{"formula": "HgZnSeTe", "sg": "P3m1", "case": "(11-20) surface, 12.9 Å film", "xc": "PBEsol+D3(BJ)", "CBM depth below vacuum [eV]": 4.6}
{"formula": "CdGeBr6", "case": "sheet", "xc": "HSEsol", "CBM depth below vacuum [eV]": 5.2}